{"formula": "aqueous [Mn(HO2)(H2O)5]⁺", "case": "octahedral, sextet, ligand bound by 1 O, protonated at O; ligand, in any protonation state: peroxide", "xc": "B3LYP-D4/C-PCM with 12 explicit outer waters", "d_av(Mn–O_ligand) [Å]": 2.140, "d_avg(Mn–OH₂) [Å]": 2.244, "hydrogen-bond number N_HB (donor: solute, acceptor: outer waters)": 10, "no. of H-bonds accepted from outer H₂O": 6}
{"formula": "[Mn(HO2)2(H2O)4] dissolved in water", "case": "octahedral, sextet, ligand bound by 2 O, protonated at O ×2; ligand, in any protonation state: peroxide", "xc": "B3LYP-D4/C-PCM with 12 explicit outer waters", "d_av(Mn–O_ligand) [Å]": 2.119, "d_avg(Mn–OH₂) [Å]": 2.295, "hydrogen-bond number N_HB (donor: solute, acceptor: outer waters)": 8, "no. of H-bonds accepted from outer H₂O": 7}